First-principles data

DFT-PBEsol run on β-silicon carbide, Geᵢ center, at the global minimum of its migration energy profile (remark: not checked against measurements) finished: P_min (q = +4, EF at VBM), lowest principal value of the elastic dipole tensor Pij (P > 0 for expansion) = 17.4 eV, P2 (principal elastic dipole components ordered P1 ≤ P2 ≤ P3, positive = expansive), q = +4, EF = E_VBM = 18.4 eV, elastic dipole tensor, max. principal value (q = +4, EF at VBM, > 0 for expansion) = 18.8 eV
r²SCAN+rVV10 run on adsorbed CH3CO2H on the bare (110) facet of In₀.₅Ga₀.₅As, molecular adsorbate, areal density 0.69 nm⁻² (remark: the alloy is an ordered stand-in) finished: surface preparation energy (distortion to the adsorption geometry) = 0.15 eV, deformation energy of the adsorbate = 0.13 eV, E_int between the deformed adsorbate and surface = -1.34 eV, non-local van der Waals contribution to the adsorption energy = -0.23 eV
DFT-r2SCAN run on divanadium nitride (space group P3̄1m), Co interstitial migration finished: QTAIM (Bader) net atomic charge of Co at the saddle point = -0.48 e, Co magnetic moment at the saddle point = 0.0 Bohr magnetons, relaxation volume at the saddle point = 11.3 Å3, closest Co-V contact in the saddle-point configuration = 1.97 angstrom, closest Co-N contact in the saddle-point configuration = 2.25 angstrom
PBE0-D3(BJ)//ωB97X-D3(BJ) run on gaseous nPr, name: propyl radical (remark: not checked against measurements; the ion is at best metastable) finished: anion vertical detachment energy = 0.16 eV
transition-state theory on HSE06-D3(BJ)//r²SCAN+rVV10 run on amorphous MoO3 with 4.1 OH per nm² (a model of molybdenum's native oxide), reaction Hf(OiPr)4 → Hf(OiPr)3* + OiPr* (Hf(OiPr)4 = tetraisopropoxohafnium), 1.46 nm² cell, gas at 10 Pa (remark: r2SCAN+rVV10 missed its lab check on sticking probabilities; from a constrained structure, not a true saddle; includes a rearrangement of the surface; one patch of a glass that a learned potential made; with estimated vibrations) finished: log10(k/s⁻¹) from the adsorbed state at 250 °C = 8.0
r²SCAN on r²SCAN+rVV10 geometries run on 2H-WS₂ (space group P63/mmc) with Nb replacing 2% of the W atoms (3.7×10²⁰ cm⁻³), regular array of neutral impurities in a bulk layered crystal clamped at its undoped r2SCAN+rVV10 lattice (remark: not checked against measurements) finished: SOC correction to EV − EF in a rigid-band model of the pristine host at equal hole density = -0.001 eV
DFT-PBEsol run on Σ17 (410)[001] symmetric tilt grain boundary in rutile SnO2 (remark: from thin grains and few k-points, so it can be tenths of an eV off; the two grains' band edges are offset, which narrows the gap; a lower structure may exist; may depend on the cell's size) finished: computed bandgap = 0.37 eV
r²SCAN on HSE06 geometries run on α-alumina (space group R3̄c), P_Al center, charge -1, spin 1/2, about C3 symmetry, nucleus: O with 3 Al at 1.84 to 1.94 Å and 1 P at 1.88 Å, 1.88 Å from the atom with the most spin, mean of 3 alike finished: e²qQ/h for ¹⁷O = 1.95 MHz, net spin within the atom's Voronoi cell = 0.042 electrons